Task: estimate the HSE12s result for ordered Sn$_{0.5}$Ge$_{0.5}$Se$_{0.125}$S$_{0.125}$Te$_{0.75}$ (P$\bar{1}$, #2).
Answer: calculated band gap E$_{g}$ 0.36 eV

Q: What does vdW-DF2 give for Rb$_{2}$MnI$_{6}$ (Fm$\bar{3}$m, #225)?
A: The largest atomic spin magnetic moment is 3.347 μ_B.

Task: estimate the r2SCAN meta-GGA result for B$_{3}$Sb$_{2}$As (P3m1, #156).
Answer: calculated density 5.814 g/cc, mean nearest-neighbor separation 2.168 Å, length of lattice vector a 3.615 Å, length of lattice vector c 8.854 Å and mean Sb-site bond distance (CN = 4) 2.243 Å

Q: What does HSE06 hybrid DFT give for Hf$_{2}$FeGe (Cmcm, #63)?
A: The calculated band gap E$_{g}$ is 0.00 eV.